DFT results

Compound & Space group & Case & Functional & Result \\
\hline
BaPO3F & P2_1/c & - & DFT-r2SCAN & mass density 4.34 g/cm^3; formation energy with respect to competing phases -21 meV atom⁻¹; E_coh 5.59 eV atom⁻¹ \\
ScTaOs2 & Fm-3m & - & DFT-r2SCAN & bulk modulus K 249 GPa \\
α-MnMoO4 & - & element: O, face: (0 0 1) & r²SCAN+U & surface V_O formation energy 3.70 eV \\
olivine-type CaYGaO4 & Pnma & ion: Cu, by: interstitial, directions: 1 & r²SCAN (on a learned potential's structures, which DFT didn't relax again where its forces were small, with any size correction from that potential's own relaxations) & migration energy Em of Cu_i along the easiest route 0.752 eV \\
Li2ZrO3 & C2/c & (101) facet & r²SCAN+rVV10 & γ_surf 1.1 J m⁻² \\
RbCu3S2 & C2/m & - & DD-r²SCANH with spin-orbit coupling & smallest vertical gap relative to the band gap Eg, both from DD-r2SCANH 0.04 eV \\
tetragonal GeO2 & - & Ga_Ge defect & r²SCAN, against HSE06's band edges & dopant acceptor level above the VBM 0.66 eV; energy separation between the deepest defect level and the nearest band edge 0.66 eV \\
Gd4Al4O11 & Pm & (010) facet & the study of adsorption in HSE06 (starting from r²SCAN's structures) & adsorption energy E_ads of CO calculated with the HSE06 hybrid functional -1.71 eV \\